Crystal	Symmetry	Theory	Lowest optical phonon frequency at Γ (imaginary shown as negative) [cm⁻¹]
Pt5Ge	C2/m, no. 12	HSE06	32.97